With r2SCAN, we obtain for an In atom (bonded to 6 O; 3.90 Å from the defect) (the higher in shift of 2 such) at an O vacancy holding one H (charge -1; as H on metal; the missing O was bonded to 1 In, 1 Ga and 1 Zn; nearest metals In at 1.7 Å, Ga at 1.8 Å, Zn at 2.1 Å, Zn at 2.8 Å and Ga at 3.1 Å) in non-crystalline InGaZnO4 formed by cooling at 3 kelvin per picosecond (remark: not checked against measurements; a learned potential made the glass; metals trap two of the electrons, and in HSE06 such forms are almost never as stable as charge +1; without the cell's charged background, about 0.2 eV higher per unit of positive charge; with the core hole its sign may differ) an In 1s binding energy shift in the initial-state approximation, relative to the In mean in the pristine film of -0.05 eV and an initial-state In 1s core-level binding energy shift relative to the same atom in the defect-free structure of -0.13 eV.